First-principles data

Q: What does HSE06 give for rhombohedral Bi6WO12 [R-3]?
A: The calculated Eg (direct) is 3.67 eV.

Task: estimate the r2SCAN result for hexagonal TlBaLaF6 [P-6].
Answer: atomic volume 17.0 Å^3/atom

Q: What does r2SCAN give for trigonal La6YTh [P3m1]?
A: The D_calc is 6.66 g/cm3 and the E_coh per atom is 4.19 eV/atom.

Task: estimate the r2SCAN+rVV10 result for monoclinic Sr3O2I2 [C2/m].
Answer: atomic volume 27.9 Å^3/atom

Q: What does HSE06 give for tetragonal K5LiO2S [P4/mmm]?
A: The calculated Eg (direct) is 2.53 eV.

Q: What does r2SCAN+rVV10 give for cubic ordered In0.25Al0.75As [P-43m] (remark: without LO-TO splitting)?
A: The ω_max(Γ) is 371 cm-1.

Task: estimate the r2SCAN+rVV10 result for hexagonal GaGeSe [P63mc].
Answer: electron effective mass averaged in the layer plane 0.12 m0

Q: What does r2SCAN give for monoclinic BiSb(AsO4)2 [Pm]?
A: The formation energy is -1.39 eV/atom.

Q: What does HSE06 give for rhombohedral SrRuZnH6 [R3m]?
A: The calculated Eg is 3.54 eV.

Q: What does r2SCAN give for tetragonal Ti3NiH4 [P4/mmm]?
A: The formation energy is -0.47 eV/atom.

Q: What does r2SCAN give for orthorhombic YReB4 [Cmmm]?
A: The magnetization M is 0.00 μB/atom.

Task: estimate the r2SCAN+rVV10 result for cubic Na2PbBi [Fm-3m].
Answer: calculated Eg 0.00 eV